Computed values

[DD-r2SCAN] monoclinic zirconium(IV) oxide (P21/c), Os at the Zr position (Os_Zr), net spin 1 μB at charge -3 and 0 μB at charge -4, in a metastable form at charge -3 (remark: one charge is never the lowest (negative U); such barriers missed their lab check, and real ones can be far lower): classical thermal barrier for electron capture from the 1D configuration-coordinate model, starting charge state -3 = 0.07 eV, non-radiative electron-capture barrier by Marcus theory, starting from charge state -3 = 0.07 eV